At the DFT (r2SCAN) level, Ba6Pd2Ag [P-31m, #162] shows a crystallographic density Dx of 4.48 g/cm³, an energy above the lowest-energy combination of other phases of 18 meV/atom, a cohesive energy of 2.93 eV atom⁻¹ and a DOS(EF) of 0.57 per eV per atom.

According to r2SCAN+rVV10, K2Ag2SnSe4(001) surface [P2/c, #13] has a surface energy σ of 0.38 J/m².

At the DFT (r2SCAN) level, α-Sm2Mo3O12 (remark: 4f moments left out) shows a net magnetization of 0.00 μ_B/atom.

According to DFT (r2SCAN), Sc5ZrN4 [C2/m, #12] has an average volume per atom of 14.1 Å³/atom.

According to r2SCAN+rVV10, U8AlSb8Te7 [I4mm, #107] has an average volume per atom of 28.9 Å³/atom.

At the DFT (r2SCAN) level, KCu2NbS4 [Ama2] shows an EST (electron) of 0.07 eV and a separation between the self-trapped electron level and the bottom of the conduction band of 0.34 eV.

According to DFT (r2SCAN), RbBO2 [R-3c] has a heat of formation of -2.44 eV atom⁻¹. When RbBO2 (R-3c) is measured, the formation enthalpy is -971 kJ/mol (298 K).

According to DFT (r2SCAN), NaCaSi4 [R3m, #160] has a heat of formation of -0.19 eV atom⁻¹.

According to DFT (r2SCAN), Ca3V2O8 [C2/c, #15] has an energy gain upon hole self-trapping of 0.674 eV and a hole polaron level depth (ε_pol − E_VBM) of 1.90 eV.

At the hybrid DFT (HSE06) level, SrMn4O8 [I4/m, #87] shows a theoretical Eg of 0.00 eV.

According to DFT (r2SCAN), 6H-SrIrO3(130) surface has a surface energy σ of 1.08 J/m².

According to r2SCAN+U, SrCoRuO5 [P21/c, #14] has a theoretical Eg of 1.02 eV.

According to band alignment (HSE06, as a correction to r2SCAN+rVV10), the (11-20) surface of CdGaSbSe [R3m] (against: Si) has a HSE06 conduction-band discontinuity ΔEC at the lowest-energy face with respect to silicon of 0.16 eV, a HSE06 valence band offset Ev(Si) − Ev(material) for the most stable surface of -0.33 eV and a lower of the electron and hole barrier heights from silicon calculated with HSE06 of -0.33 eV.

At the r2SCAN+rVV10 level, half-Heusler YNiBi(100) surface (no spin) shows a workfunction of 3.44 eV.

At the hybrid DFT (HSE06) level, TlZnAsO4 [P21, #4] shows a theoretical Eg of 4.77 eV.

According to DFT (r2SCAN), Zr6F [R-3, #148] (no spin) has a heat of formation of -0.61 eV atom⁻¹.

According to DFT (r2SCAN), CaAl2Si6O16 [P1, #1] has a crystallographic density Dx of 2.45 g/cm³, an energy above the lowest-energy combination of other phases of 43 meV/atom and a cohesive energy of 6.40 eV atom⁻¹.

At the r2SCAN+rVV10 level, YAg3Te3 [R-3, #148] shows a heat of formation of -0.64 eV atom⁻¹.

At the DFT (r2SCAN) level, the (100) surface of Sr6ZrO8 [Fm-3m] shows a surface energy σ of 0.66 J/m².

According to r2SCAN+rVV10, Ba2GaTe4 [P21/c] has an average volume per atom of 37.1 Å³/atom.

According to DFT (r2SCAN), HfTa2C3(010) surface [Immm, #71] has a surface energy σ of 1.79 J/m².

At the r2SCAN+rVV10 level, the (001) surface of Pb2InI5 [I4/mcm] shows an E_vac − E_VBM of 5.99 eV.

According to DFT (r2SCAN), Sr7ZrSi6O21(11-20) surface [R-3, #148] has a surface energy σ of 1.22 J/m².

According to DFT (r2SCAN), NdIr2Si2 [P4/nmm, #129] has a shear modulus of 73 GPa and a Young modulus of 194 GPa.

According to DFT (PBEsol), BaAl4 [I4/mmm, #139] has a net magnetization of 0.00 μ_B/atom.

At the DFT (r2SCAN) level, Al2CO [R-3m, #166] shows a heat of formation of -1.42 eV atom⁻¹.

According to r2SCAN+rVV10, Zr2CBi2 [R-3m, #166] has a bulk modulus B of 59 GPa.

According to DFT (r2SCAN), Mn2Fe3Al3 [Cm, #8] has a shear modulus of 62 GPa and a Young modulus of 157 GPa.

At the hybrid DFT (HSE06) level, BaTe2 [I4/mcm] shows a theoretical smallest direct gap of 1.95 eV.

According to DFT (r2SCAN), Mn4Fe2Ga3 [P-3m1, #164] has a formation energy E_f of the most favorable swap defect between two different elements of -0.29 eV.

According to RPBE, HfNbC2(31-1) surface [C2/m, #12] (remark: on (31−1), C next to C, Hf and Nb, O to Nb) has an activation barrier Ea for dissociating gaseous CO on the surface, calculated with the RPBE functional of 1.49 eV, a RPBE activation energy for CO* dissociation of 1.98 eV and a transition-state energy ETS for dissociative adsorption of CO with the RPBE functional of 1.487 eV.

According to DFT (r2SCAN), HfPt2Zn [Pmmn] has a bulk modulus B of 199 GPa.